DFT results

Nickel at the magnesium position in periclase (magnesium oxide) (charge +2, atom: O with 1 Ni at 1.93 Å and 5 Mg at 2.12 to 2.35 Å, 1.9 Å from the defect) was studied in r2SCAN ΔSCF (remark: such values missed their lab check; less sure, as charge may have moved towards the hole), where its binding-energy shift of the O 1s photoemission peak from its position in the defect-free material equals 1.13 eV and its core-hole screening component of the oxygen 1s XPS chemical shift vs. the defect-free crystal equals -0.91 eV.
Within r2SCAN on r2SCAN+rVV10 geometries, the reaction La-O + H2O → La-OH + H-O of one molecule with one La-O bond in amorphous La2O3 (at one 2.45 Å bond picked for a low transition state, with the attacked La bonded to 6 O, and the leaving O to 4 La at angles of 91°, 102° and 152° to the bond) (remark: not checked against measurements; a learned potential made the glass; other bonds change too; the search is unsure in glasses with a metal) is found to have a relative energy ΔE of the reactant complex (free gas + empty glass = 0) of -1.25 eV.